Computed values

According to GW (G0W0 from PBEsol), Ir_Sc (site 1 of 2) in Y3ScO6 (space group No. 148) (substituted fraction x = 1/4) has a calculated largest energy gap near the Fermi level of 3.855 eV and a calculated E_gap (HOMO-LUMO) of 3.855 eV.
According to rVV10, SnMoSe4 (space group No. 8) has a density of states within about 0.2 eV of the Fermi energy of 0.496 states/eV per atom.
According to PET-OMat-S (machine-learned potential), V_Pt[0] (site 2 of 4) in Ti2Pt9In (space group No. 123) (24-atom supercell, referenced to the pure elements) has a formation energy of 1.97 eV.
At the MS1 level, Ge_Al (site 2 of 3) in ordered In0.625Al0.375As (space group No. 8) (substituted fraction x = 1/6) (remark: doubtful: it includes the strain energy of another functional's geometry) shows a ΔE_sub of 1.77 eV.
According to DFT-PBEsol, ordered Hg0.2Zn0.8S0.2Te0.5Se0.3 (space group No. 5) has a volume of 25.6 Å³ per atom.
At the DFT-HSE06 level, silver tellurite (001) (space group No. 14) (7.2 Å thick layer) shows a calculated band gap Eg of 2.84 eV.
According to DFT-HSE06, a nanosheet of cadmium(II) iodide has an electron affinity χ of 3.56 eV.
According to optPBE-vdW, Mn2CoSn (space group No. 216) (remark: doubtful) has a density of states within about 0.2 eV of the Fermi energy of 1.014 states/eV per atom, a Fermi-surface average of vF of 1.106 10⁵ m/s, a spin polarization around the Fermi energy of 89.53 % and a largest local spin magnetic moment μ_spin of 2.917 μB.
At the DFT-r2SCAN level, the (010) surface of Sr3RuC4 (space group C2/m) (5.6 Å film) shows a calculated band gap Eg of 0.00 eV.
At the DFT-r2SCAN level, Pt_i[0] in PtAu2 (space group No. 139) (calculated in a cell of 27 atoms) shows a largest host-atom relaxation distance of 1.112 Å.
According to r2SCAN+D3(BJ), Sn2GeSe6 (space group C2/m) has a volume of 25.3 Å³ per atom.
According to DFT-r2SCAN, BaPt2Cu3 (space group No. 191) has an incompressibility of 112 GPa.
According to HISS, Ir3Rh5 (110) (space group No. 123) (9.5 Å thick layer) has a calculated band gap Eg of 0.00 eV.
According to DFT-HSE06, the (11-20) surface of ZrHgS2 (space group R-3m) (5.4 Å film) has a calculated band gap Eg of 1.04 eV.
At the optB88-vdW level, Ge_Sn (site 1 of 2) in ordered Sr0.5Ca0.5SnTe2 (space group No. 10) (substituted fraction x = 1/8) (remark: doubtful: it includes the strain energy of another functional's geometry) shows a ΔE_sub of 0.64 eV.
At the DFT-PBEsol level, V_Ge[0] in Ni5GeSi (space group No. 123) (28-atom supercell, referenced to the pure elements) shows a formation energy of 4.05 eV.